Computed values

crystal, space group, theory, minimum optical phonon frequency ω_min at the Γ point (imaginary modes negative) [cm^-1]
In3P2Sb, P3m1, LDA, 32.57